Computed values

Task: estimate the r2SCAN result for orthorhombic Nb5Ga2Sn (No. 69).
Answer: states at Fermi level with spin-orbit coupling 0.66 per eV per atom